Within RPBE on r²SCAN geometries, In on Ti's site at the top of the slip by 1/3[-12-10] on (10-10) in Ti (P6_3/mmc) (remark: not checked against measurements) is found to have a segregation energy (on the site nearest the fault plane, negative if bound) of -0.123 eV and a segregation energy (on the lowest site near the fault, negative if bound) of -0.203 eV.